DFT results

- F-43m gallium antimonide (110)/I4/mmm Ba2ZrO4(001) interface: r2SCAN+rVV10 with HSE06 band edges valence offset (film less substrate) 3.23 eV, conduction offset (film less substrate) -0.767 eV
- P-4m2 AlGaAs2(100) [zincblende (110)]/Fd-3m germanium(110) interface: r2SCAN+rVV10 with HSE06 band edges valence offset (film less substrate) -0.965 eV, conduction offset (film less substrate) 0.114 eV
- P-3m1 La2O3(0001) on P42/mnm MnF2(100): r2SCAN+rVV10 with HSE06 band edges valence offset (film less substrate) -0.600 eV, conduction offset (film less substrate) -0.143 eV
- Pnnm ruthenium diphosphide (010)/P42/mnm titanium dioxide (110) interface: r2SCAN+rVV10 with HSE06 band edges valence offset (film less substrate) 2.06 eV, conduction offset (film less substrate) -0.265 eV
- R-3 CaSnF6(01-12)/P63/mmc molybdenum diselenide (0001) interface: r2SCAN+rVV10 with HSE06 band edges valence offset (film less substrate) -5.55 eV, conduction offset (film less substrate) 1.01 eV
- I-42d cadmium tin arsenide (110)/F-43m boron nitride (110) interface: r2SCAN+rVV10 with HSE06 band edges valence offset (film less substrate) 2.16 eV, conduction offset (film less substrate) -3.45 eV
- Imma Ca3GeO(110)/P42/mnm titanium dioxide (110) interface: r2SCAN+rVV10 with HSE06 band edges valence offset (film less substrate) 3.34 eV, conduction offset (film less substrate) 0.574 eV
- F-43m LiAlGe(110)/P42/mnm magnesium fluoride (110) interface: r2SCAN+rVV10 with HSE06 band edges valence offset (film less substrate) 7.34 eV, conduction offset (film less substrate) -1.97 eV
- P-31m SrSb2O6(11-20) on P-3m1 La2O2Se(0001): r2SCAN+rVV10 with HSE06 band edges valence offset (film less substrate) -2.64 eV, conduction offset (film less substrate) -1.05 eV
- Fm-3m rubidium chloride (100)/P21/c Ag2SiS3(001) interface: r2SCAN+rVV10 with HSE06 band edges valence offset (film less substrate) -1.65 eV, conduction offset (film less substrate) 2.14 eV
- Fm-3m xenon(110)/Pnma tin monosulfide (100) interface: r2SCAN+rVV10 with HSE06 band edges valence offset (film less substrate) -3.31 eV, conduction offset (film less substrate) 2.43 eV
- I4/mmm CsAuCl3(112) on Fd-3m Si(110): r2SCAN+rVV10 with HSE06 band edges valence offset (film less substrate) -0.191 eV, conduction offset (film less substrate) -0.468 eV
- I-4 zinc thiogallate (100)/Cmcm tantalum(V) nitride (110) interface: r2SCAN+rVV10 with HSE06 band edges valence offset (film less substrate) 0.189 eV, conduction offset (film less substrate) 1.53 eV
- Fm-3m rubidium hydride (100)/I4/mmm Ca4Bi2O(001) interface: r2SCAN+rVV10 with HSE06 band edges valence offset (film less substrate) -3.16 eV, conduction offset (film less substrate) -0.183 eV
- Pm-3m lead titanate (110)/C2 barium dititanate (10-1) interface: r2SCAN+rVV10 with HSE06 band edges valence offset (film less substrate) 0.738 eV, conduction offset (film less substrate) -0.125 eV
- Fm-3m sodium selenide (110)/F-43m indium arsenide (110) interface, fit 3: r2SCAN+rVV10 with HSE06 band edges valence offset (film less substrate) -1.66 eV, conduction offset (film less substrate) 0.997 eV